MgC2 (space group No. 139), B substitutional on C, 1 out of 16 by DFT-LDA → total spin magnetic moment of the cell 1 μ_B, highest spin magnetic moment among all atomic sites 0.476 μ_B
rock-salt PbSe (space group No. 225), (110) facet, 13.1-Å-thick slab by GGA-PBEsol → mean nearest-neighbour distance 2.885 Å, extent of the slab's atomic coordinates along the surface normal 10.78 Å, minimum distance between any two atoms 2.864 Å